Within r2SCAN-D4//ωB97X-D3(BJ), the gas-phase dissociative electron attachment e⁻ + Rh(CNMe) → Rh + CNMe⁻ (as loosely held pieces) (CNMe: methyl isocyanide) (remark: not checked against measurements; a ground state's spin is unsure; an atom's spin-orbit lowering may be too small) is found to have a thermochemical threshold energy at 0 K of 2.43 eV. Within PBE0-D3(BJ), gaseous Cu(thd) (thd: 2,2,6,6-tetramethyl-3,5-heptanedionato) is found to have a dipole moment of 0.56 D, a HOMO energy of -5.82 eV, a computed HOMO-LUMO gap of 4.56 eV, a zero-point energy of 741.5 kJ/mol, a standard entropy at 298 K of 523 J/(mol K) and a harmonic wavenumber of the strongest infrared band of 1450 cm-1. Within r2SCAN, an In atom (bonded to 5 O at 2.07 to 2.23 Å) in a-In-Zn-O (cation ratio In:Zn = 5:1) (melt-quench model no. 1, without defects) (remark: such values missed their lab check, which had only other elements; a learned potential made the glass) is found to have a quadrupole coupling C_Q of ¹¹⁵In of 168 MHz and a field-gradient asymmetry η of 0.72. Within HSE06, the C(O) defect in α-aluminium oxide (charge +3, spin 1/2, about C1 symmetry, nucleus: O with 4 Al at 1.85 to 1.97 Å, 2.52 Å from the atom with the most spin) is found to have an isotropic ¹⁷O hyperfine coupling a of -15.7 MHz, an axial ¹⁷O hyperfine coupling b (A∥ = a + 2b) of -7.63 MHz, a quadrupole coupling eQVzz/h of ¹⁷O of 2.79 MHz, a field-gradient asymmetry η of 0.21, a net spin on the atom (in its Voronoi cell) of 0.043 electrons and a net s spin on the atom (in its PAW sphere) of 0.002 electrons. Within ωB97M-V/SMD//B3LYP-D4 with no outer waters, [Ru(HO2)(H2O)5]2+ (solvent: water) (octahedral, doublet, ligand bound by 1 O, protonated at O; ligand, in any protonation state: peroxide) is found to have a HOMO energy of -9.704 eV, a LUMO energy (may be a diffuse state) of -0.930 eV, a continuum solvation energy of -957.6 kJ/mol and a dipole moment (about the center of mass) of 7.72 D. Within ωB97M-V/SMD//B3LYP-D4 with no outer waters, the addition of one C5H7O2⁻ ligand to [Cu(H2O)4]⁺ in water to form neutral [Cu(C5H7O2)(H2O)] with loss of 3 H2O (ligand, in any protonation state: acetylacetonate) (remark: this method missed its lab check; the method's mean absolute error on like measurements is 8.1 log units) is found to have a log10 of the binding constant at 25 °C of 11.0 and a standard Gibbs energy of reaction at 25 °C of -62.9 kJ/mol. polar orthorhombic (Pca2_1) ZrO2, Sn on 6.25% of cation sites, uncompensated O vacancies on 1.56% of O sites (no applied stress, one quasirandom Zr30Sn2O63 supercell, single-domain homogeneous reversal, Pbcm-mediated, O crossing from one side of the cation planes to the other) was studied in PBEsol (remark: the same calculation in r2SCAN+rVV10 missed its lab check; real films switch at far lower fields), where its intrinsic coercive field from the path's steepest slope (forward) equals 13.6 MV/cm and its intrinsic coercive field from the path's steepest slope (backward) equals 13.0 MV/cm. Within BEEF-vdW + harmonic transition-state theory on rescaled rev-vdW-DF2 geometries and vibrations, outward H diffusion at stepped Mo(321) (the most weakly bound atom of an adsorbed layer of 14.4 H atoms/nm² (8 per cell), with the others left on the surface, from its most stable site 2.15 to 4.3 Å deep to that up to 2.15 Å deep, no tunneling) (remark: not checked against measurements) is found to have a log10 of the rate constant in s⁻¹ (200 °C) of 10.5, a log10 of the rate constant in s⁻¹ (300 °C) of 11.0 and a log10 of the rate constant in s⁻¹ (400 °C) of 11.4. The S(Ge) defect in diamond-cubic germanium (charge q = 0, n_def = 1×10²⁰ cm⁻³) was studied in HSE06 (partly with r2SCAN force constants) + T-matrix and Boltzmann transport (remark: the same calculation in r2SCAN missed its lab check; rough, as its electronic state depends on the k-points; the force constants are rough), where its mean phonon-defect scattering rate from the mass change alone (0.5 THz) equals 0.0032 ns⁻¹, its mean phonon-defect scattering rate from the mass change alone (1 THz) equals 0.054 ns⁻¹, its mean phonon-defect scattering rate from the mass change alone (1.5 THz) equals 0.32 ns⁻¹, its mean phonon-defect scattering rate from the mass change alone (2 THz) equals 2.1 ns⁻¹, its mean phonon-defect scattering rate from the mass change alone (3 THz) equals 13 ns⁻¹ and its mean phonon-defect scattering rate from the mass change alone (4 THz) equals 17 ns⁻¹. The ligand transfer O* + NbF5 → O-NbF4* + F*, which hands F to a top Mg atom (originally bonded to 5 O) on bare MgO(100) (1.41 nm² cell) was studied in ωB97M-V//r2SCAN+rVV10 (remark: not checked against measurements; other bonds change too), where its reaction energy (from the separated reactants to the product, at the best site found) equals -4.07 eV. Within r2SCAN with spin–orbit coupling + Boltzmann transport with a constant mean free path, Pt1 Si1 Y1 (space group Pnma) (at the r2SCAN equilibrium geometry, lattice constants ordered b < a < c) (remark: the same calculation in r2SCAN missed its lab check; a component's sign depends on the scattering that is assumed; so anisotropic that a polycrystal's value can lie far from the mean) is found to have an ordinary weak-field Hall coefficient at 295 K (negative if electron-like) (field along a) of 5.26 ×10⁻¹⁰ m³/C, an ordinary weak-field Hall coefficient at 295 K (negative if electron-like) (field along b) of -2.40 ×10⁻¹⁰ m³/C, an ordinary weak-field Hall coefficient at 295 K (negative if electron-like) (field along c) of 3.25 ×10⁻¹⁰ m³/C and an ordinary weak-field Hall coefficient at 295 K (negative if electron-like) (averaged over directions) of 2.03 ×10⁻¹⁰ m³/C. Within transition-state theory on r2SCAN+rVV10, tetrakis(dimethylamido)hafnium adsorbed on a full inhibitor layer of bis(dimethylamino)dimethylsilane (bound by SiMe2(NMe2)2 → SiC4H12N* + C2H6N*; 1.3 per nm²), less one molecule per cell, on bare W(110) (1.48 nm² cell) (remark: not checked against measurements; with estimated vibrations) is found to have a Arrhenius activation energy of molecular desorption (250 °C) of 2.51 eV, a log10 of the prefactor of molecular desorption in s⁻¹ (250 °C) of 23.7, a log10 of the rate constant of molecular desorption in s⁻¹ (150 °C) of -6.3, a log10 of the rate constant of molecular desorption in s⁻¹ (250 °C) of -0.5 and a log10 of the rate constant of molecular desorption in s⁻¹ (350 °C) of 3.3.